DFT results

r2SCAN+rVV10 predicts that the reaction Ga-O + H2S → Ga-SH + H-O of one molecule with one Ga-O bond in Ga2O3 glass (pre-reaction complex at one 1.91 Å bond chosen for its low TS energy, attacked Ga coordinated by 5 O, leaving O by 3 Ga at 120° and 121° to that bond) (remark: a learned potential made the glass) has a distance from the attacked Ga to the leaving O of 1.93 Å, a distance from the attacked Ga to the molecule's S of 3.28 Å, a distance from the molecule's S to the transferred H of 1.35 Å and a distance from the leaving O to the transferred H of 2.31 Å.